Calculated properties

[RPBE] Be₃CuS₄ (I4̄2m), (102)-oriented surface: H adsorption energy (RPBE) = -0.43 eV
[RPBE] Cu2Ag (I4/mmm), (001) surface (remark: relaxed again to a volume 8% larger than its try's): H adsorption energy (RPBE) = 0.43 eV, ΔE_ads(OH) at the RPBE level = 0.66 eV, RPBE adsorption energy difference ΔE_H − ΔE_OH = -0.23 eV
[RPBE] Sc₅SbTe₄ (I4/m): H adsorption energy (RPBE) = 0.15 eV
[RPBE] LuNiGe2 (Immm), (105) surface: H adsorption energy (RPBE) = -0.04 eV